{"formula": "Ag3Pd on Ag(111) at 25 °C", "xc": "RPBE harmonic vibrations", "metal–adsorbate stretching frequency of CO adsorbed atop [1/cm]": 404}
{"formula": "Pd3Au-coated palladium (111) at 250 °C under a strain of +0.5%", "xc": "RPBE harmonic vibrations", "metal–adsorbate stretching frequency of CO adsorbed atop [1/cm]": 431, "stretching frequency ν(C–O) for top-site CO [1/cm]": 2061}
{"formula": "Pt/Re/Rh(111) under +1% strain at 150 °C", "xc": "RPBE harmonic vibrations", "metal–adsorbate stretching frequency of CO adsorbed atop [1/cm]": 441, "stretching frequency ν(C–O) for top-site CO [1/cm]": 2058}
{"formula": "strained Pt/Ru(0001) (−2%) at T = 285 °C", "xc": "RPBE harmonic vibrations", "metal–adsorbate stretching frequency of CO adsorbed atop [1/cm]": 448}